| formula | case | method | remark | vertical ionization energy [eV] | adiabatic ionization energy [eV] |
|---|---|---|---|---|---|
| gaseous ZnMe(dmp) | name: (3-dimethylaminopropyl)(methyl)zinc | r²SCAN-D4//ωB97X-D3(BJ) | not checked against measurements | 7.81 | 6.97 |